First-principles data

| Compound | Symmetry | Theory | Interband ε2 at 3 eV | Interband ε2 at 5 eV |
|---|---|---|---|---|
| Rh4NbTi5 | No. 123 | r2SCAN | 20 | 12 |